Simulation summary

In experiments on In2Se3 (phase not stated), the electronic permittivity is 9.53. Within r²SCAN, γ-In2Se3 [P61] is found to have an electronic permittivity by r2SCAN of 6.55.

Within r²SCAN, the (1-11) surface of BiTiNbO6 [P1] is found to have a surface energy of 0.62 J/m².

Within HSE06, Cd5TeS4 [I-4m2] is found to have a magnetic moment of 0.00 μB per atom.

Hf3InC2 MAX phase was studied in r²SCAN, where its shear modulus equals 118 GPa and its Young's modulus equals 285 GPa.

Within HSE06, MgTa4VO12 [P1] (temperature: 300) is found to have a share of the heat-carrying phonons' scattering that is by four-phonon collisions at 300 K by the Boltzmann equation in HSE06 of 4.9 % and a free path beyond which half of the heat is carried at 300 K by the Boltzmann equation in HSE06 of 44.2 nm.

Cd3BeSe4 [P-43m] was studied in HSE06, where its computed band gap equals 2.12 eV.

a RbBi4Se7(001) slab [C2/m] was studied in r²SCAN+rVV10, where its surface energy equals 0.38 J/m².

ZrNbRh6 [P6_3/mmc] was studied in r²SCAN, where its density equals 11.25 g/cm³, its energy above competing phases equals 13 meV/atom, its cohesive energy equals 6.24 eV/atom and its states at Fermi level equals 0.71 per eV per atom.

YSc2Pd3 [P4/mmm] was studied in r²SCAN, with independent particles, where its film's extinction coefficient k at 193 nm equals 2.32, its film's refractive index n at 193 nm equals 1.40 and its thickness for an optical density of 3 at 193 nm equals 47 nm.

Within phonons at Γ and the response to a field (r²SCAN+rVV10), AgAlGeTe4 [I-4] is found to have a static permittivity, as AMSET was given it of 12.2 and a polar phonon's effective energy of 21 meV.

Y2VO4(AsO4) [I-4m2] was studied in r²SCAN+U, where its formation energy equals -2.97 eV per atom.

a Pr2Cu7Al3(10-2) slab [P2/m] was studied in r²SCAN, where its surface energy equals 1.48 J/m².

Experimentally, ThGe2 (ZrSi2 type, Cmcm) has a density of 8.66 g/cm³ (X-ray). ThGe2 (thorium digermanide) [Cmcm] (non-spin-polarized) was studied in r²SCAN, where its density equals 8.86 g/cm³, its cohesive energy equals 5.21 eV/atom and its states at Fermi level equals 0.328 per eV per atom.

Within r²SCAN, CdBe3Se4 [R3m] is found to have a formation energy of -0.80 eV per atom.

Within HSE06, AgZnInTe3 [I-42d] is found to have a computed band gap of 1.21 eV.

Tb2Hf2O5Se2 [I4/mmm] was studied in DD-RSH-CAM (remark: 4f levels left out), where its computed excess of the least direct gap over the band gap by DD-RSH-CAM equals 0.00 eV.

Within PBEsol, ZnAl2Se2S2 [C2] (temperature: 300) is found to have a lattice thermal conductivity along c at 300 K by the Boltzmann equation in PBEsol of 8.82 W/(m K).

AcHg6 [P4/mmm] was studied in r²SCAN, where its density equals 12.02 g/cm³, its energy above competing phases equals 32 meV/atom, its cohesive energy equals 1.17 eV/atom and its states at Fermi level equals 0.56 per eV per atom.

Within r²SCAN's bands fitted to HSE06's (with spin-orbit coupling), Ba4VN4 [P-1] (temperature: 600, bands: hse06, doping: 19) is found to have a band gap of the bands used, in HSE06 with spin-orbit coupling, negative for an overlap of 0.42 eV.

Y2Pd2Al [Immm] was studied in r²SCAN, where its shear modulus equals 33 GPa and its Young's modulus equals 89 GPa.

a Li2NiMn(PO4)2(10-2) slab [P2_1/m] was studied in r²SCAN+U, where its ionization energy equals 5.74 eV.

Within r²SCAN, Dy5Se7 [C2/m] is found to have a phonon-limited resistivity at 300 K along the best direction in r2SCAN of 41.19 μΩ cm.

Within G0W0@r²SCAN, MgSnSb2 [I-42d] is found to have an electrons' onset of fast impact ionisation by G0W0 of 4.13 eV, a computed band gap by G0W0, as the ionisation rates use it of 1.13 eV, a holes' onset of fast impact ionisation by G0W0 of 3.0 eV and a lifetime of electrons 15 eV above the conduction bottom by G0W0 of 0.42 fs.

alpha-neodymium metaborate was studied in r²SCAN, where its formation energy equals -2.96 eV per atom.